Simulation summary

r2SCAN+rVV10 predicts that monoclinic LiAgAl2Te4 (space group Pm) has a volume per atom of 28.9 Å3/atom. r²SCAN gives tetragonal Mo2O5 (dimolybdenum pentoxide) (space group I41/amd) a volume per atom of 12.8 Å3/atom.